Simulation summary

Crystal; Case; Method; Remark; Magnitude of the energy change of the defect from one domain to the other [eV]
La substituting for Hf paired with an O vacancy at the 180° domain wall on (100) in polar orthorhombic (Pca2₁) HfO2; with the tetragonal pattern kept and the polar layers in register, charge +1, defect at (0.5, 0, 0.5) and (0.25, -0.25, 0.75) of the non-polar parent's cell, 3-fold O site, one defect per 51 Å² of wall; r2SCAN+rVV10; "not checked against measurements; the defect's form is only metastable; uncorrected for its images' field, which can attract the wall; the defect changes its form as the wall passes"; 0.555